Crystal & Symmetry & Method & Result \\
\hline
MgPtIn4 & I4/mcm & r²SCAN & real permittivity ε′ at 633 nm -5.1; imaginary part of the dielectric function at 633 nm 32 \\
orthorhombic TlNiO$_3$ & #62 & r2SCAN+U & computed band gap in the semiconducting spin channel 1.39 eV \\